Simulation summary

r2SCAN+rVV10 gives Sr2CuAgSb2 (No. 187) a states at Fermi level with spin-orbit coupling of 0.015 per eV per atom. r²SCAN gives HfCo5 (F-43m) a states at Fermi level with spin-orbit coupling of 0.99 per eV per atom and a cohesive energy with spin-orbit coupling of 4.99 eV/atom. r²SCAN gives Rb5Au2Te (I4/mcm) a states at Fermi level with spin-orbit coupling of 0.61 per eV per atom. r²SCAN gives ordered Hf0.5Zr0.5 (No. 187) a states at Fermi level with spin-orbit coupling of 0.69 per eV per atom and a cohesive energy with spin-orbit coupling of 5.80 eV/atom. r²SCAN gives La3Au4Ga2 (No. 12) a states at Fermi level with spin-orbit coupling of 0.71 per eV per atom. r²SCAN gives VNiPt2 (No. 123) a states at Fermi level with spin-orbit coupling of 0.83 per eV per atom and a cohesive energy with spin-orbit coupling of 5.32 eV/atom. r²SCAN gives Sc3HfZr4 (No. 31) a states at Fermi level with spin-orbit coupling of 1.07 per eV per atom and a cohesive energy with spin-orbit coupling of 5.04 eV/atom. r2SCAN+rVV10 predicts that Ba3Pt (No. 63) has a states at Fermi level with spin-orbit coupling of 0.57 per eV per atom. r²SCAN predicts that Li6HgSn (No. 166) has a states at Fermi level with spin-orbit coupling of 0.30 per eV per atom. r²SCAN gives CsNa4Hg3F12 (No. 204) a states at Fermi level with spin-orbit coupling of 0.75 per eV per atom. r²SCAN predicts that SrRu2Sn2B (No. 123) has a states at Fermi level with spin-orbit coupling of 0.33 per eV per atom. r²SCAN predicts that Rh4Cu15Au (No. 123) has a states at Fermi level with spin-orbit coupling of 0.64 per eV per atom. r²SCAN predicts that RhPtSb (No. 216) has a states at Fermi level with spin-orbit coupling of 0.78 per eV per atom. r²SCAN gives PaPuS4 (No. 123) a states at Fermi level with spin-orbit coupling of 0.42 per eV per atom. r²SCAN gives Ca2Rh3IrSn4 (P-4m2) a states at Fermi level with spin-orbit coupling of 0.50 per eV per atom. r2SCAN+rVV10 predicts that Ba2Ca4Bi3F2 (No. 139) has a states at Fermi level with spin-orbit coupling of 0.33 per eV per atom.